Simulation summary

Crystal	Space group	System	Functional	Remark	Smallest-magnitude principal value of the ⁹¹Zr hyperfine tensor [MHz]	⁹¹Zr principal hyperfine coupling constant of intermediate magnitude [MHz]	Zirconium-91 principal hyperfine coupling (largest in magnitude) [MHz]
HfZrO4	Pc	Al on Zr's site next to La on Hf's site, polar orthorhombic phase, Hf and Zr in alternate (001) planes, charge -1, spin 1/2, about C1 symmetry, nucleus: Zr with 7 O at 2.02 to 2.36 Å, 3.66 Å from the atom with the most spin	HSE06	this charge is never the stable one; the isotropic part is numerically unsure by about 3 MHz; the isotropic part lacks core polarization	-1.07	3.30	3.65
ZrSiO₄	I4₁/amd, no. 141	V_O-V_Si complex, charge -1, spin 1/2, about C1 symmetry, nucleus: Zr with 8 O at 2.00 to 2.40 Å, 2.15 Å from the atom with the most spin	HSE06	this charge is never the stable one; the isotropic part is numerically unsure by about 3 MHz; the isotropic part lacks core polarization	-1.00	-1.67	-7.31
monoclinic ZrO2	P21/c	Al on Zr's site next to a vacancy of O, charge 0, spin 1/2, on the O site with 3 Zr at a mean 2.09 Å, about C1 symmetry, nucleus: Zr with 7 O at 2.07 to 2.29 Å, 3.4 Å from the atom with the most spin	HSE06	hardly checked against measurements for such a metal; much of the isotropic part may be the PAW potential's error; the isotropic part is numerically unsure by about 3 MHz; the orbital term is left out, and may be large; the isotropic part lacks core polarization	-9.33	-10.3	-11.1
baddeleyite-type HfO₂	-	F_O-Zr_Hf complex, charge 0, spin 1/2, on the O site with 3 Hf at a mean 2.08 Å, about C1 symmetry, nucleus: Zr with 6 O at 2.13 to 2.27 Å and 1 F at 2.22 Å, part of the defect and with the most spin	HSE06	hardly checked against measurements for such a metal; much of the isotropic part may be the PAW potential's error; the isotropic part is numerically unsure by about 3 MHz; the orbital term is left out, and may be large; the isotropic part lacks core polarization	74.3	112	138